DFT results

| compound | space group | method | rigidity modulus [GPa] | Young's modulus [GPa] | experiment |
|---|---|---|---|---|---|
| NaBaV2O5 | P4/mmm | r2SCAN meta-GGA | 68 | 170 | - |
| KHf10Ta20Te10 | I4/m | r2SCAN meta-GGA | 23 | 55 | - |
| C15 HoIr₂ | - | r2SCAN meta-GGA | 94 | 247 | - |
| Ca₃InSbTe₃ | Pm3̄m | r2SCAN+rVV10 | 18 | 47 | - |
| MnFe₆In₅O₁₈ (manganese iron indium oxide) | Pnnm | r2SCAN+U+rVV10 | 72 | 191 | - |
| Fe₃Ni₂Si₃ (iron nickel silicide) | P6₃/mcm | r2SCAN meta-GGA | 86 | 224 | - |
| delafossite CuFeO₂ | R3̄m | r2SCAN+U+rVV10 | 49 | 134 | - |
| CuFeRh₂O₅ (copper iron rhodium oxide) | P6₃/mmc | r2SCAN+U | 58 | 158 | - |
| CuSO₄ | C2/c | r2SCAN+U | 40 | 98 | - |
| Re₃OsN (rhenium osmium nitride) | Pmma | r2SCAN meta-GGA | 239 | 601 | - |
| Mg2SiO4 | Pbam | r2SCAN meta-GGA | 119 | 296 | Mg2SiO4 (olivine, Pnma): shear modulus 80 GPa; Mg2SiO4 (orthorhombic, Pnma): Young's modulus 201 GPa (polycrystal, 293 K, isotropic average from single-crystal data) |
| MoBe4C3 | P63/mmc | r2SCAN meta-GGA | 248 | 560 | - |
| KP₃I₄ | P2₁/c | r2SCAN+rVV10 | 4 | 11 | - |
| CoSi (cobalt silicide) | P2₁/c | r2SCAN meta-GGA | 133 | 337 | - |
| Cs3MnCl5 | I4/mcm | r2SCAN+U | 8 | 19 | - |
| RbSrBi₆ intermetallic | Fm3̄m | r2SCAN+rVV10 | 14.6 | 39.4 | - |
| Sc₃Co₃Ge₂As | P6̄2m | r2SCAN meta-GGA | 78 | 194 | - |
| β-FeB | Pnma | r2SCAN meta-GGA | 165 | 401 | Young's modulus 343.23 GPa (293 K) |
| Nb8Ge | Fmmm | r2SCAN meta-GGA | 47 | 128 | - |
| NaBaAlO3 | C2/c | r2SCAN meta-GGA | 53 | 135 | - |
| NaSr₂TcO₆ (sodium strontium technetium oxide) | P2₁/c | r2SCAN meta-GGA | 45 | 116 | - |
| Fe₄Ir intermetallic | I4/m | r2SCAN meta-GGA | 88 | 230 | - |
| ZrTa₂N₂ (zirconium tantalum nitride) | P6₃/mmc | GGA-PBEsol | 137.1 | 354 | - |
| Zn₃Fe₂GeS₈ | Aem2 | r2SCAN meta-GGA | 25 | 63 | - |
| GdIBr | P63mc | r2SCAN+rVV10 | 13 | 33 | - |
| Al₂As₃F₁₅ | P31m | r2SCAN meta-GGA | 14 | 36 | - |
| CsTl2Fe3O6 | P21 | r2SCAN+rVV10 | 17 | 45 | - |
| CuMnO₂ (copper manganese oxide) | C2/c | r2SCAN+U | 44 | 120 | - |
| OsTcTe₄ (osmium technetium telluride) | P2₁/c | r2SCAN meta-GGA | 81 | 198 | - |
| FeCoIrPt intermetallic | P4/mmm | r2SCAN meta-GGA | 114 | 293 | - |
| Ti6GaAl | Fm-3m | r2SCAN meta-GGA | 67 | 167 | - |
| defect chalcopyrite HgGa₂Se₄ | - | r2SCAN+rVV10 | 22 | 55 | - |